DFT results

PET-MAD-S 1.6 (machine-learned potential) gives CaYPt₂ [P4/mmm, tetragonal] a volume of 21.2 Å³/atom. r²SCAN gives SrCu2F6 [P-31m] a volume of 14.0 Å³/atom. HSE06 gives Ti2ZnAl [I4/mmm] a volume of 15.7 Å³/atom. LDA predicts that Cr₃Rh [Pm-3m, cubic] has a volume of 11.7 Å³/atom. PET-OMAD-S (machine-learned potential) gives Ag2CuPS4 [I-4] a volume of 19.2 Å³/atom. LDA predicts that Pt₃Tl [Pm-3m, cubic] has a volume of 16.1 Å³/atom. SevenNet-l3i5 (machine-learned potential) gives Fe₂RuCd₃ [P4/mmm, tetragonal] (remark: doubtful: it relaxed to a cell whose proportions differ from the given one's by over 8%) a volume of 16.4 Å³/atom. r²SCAN gives YTaAs [I4/mmm, tetragonal] (+0.75% biaxial strain in the (001) plane) a volume of 20.6 Å³/atom.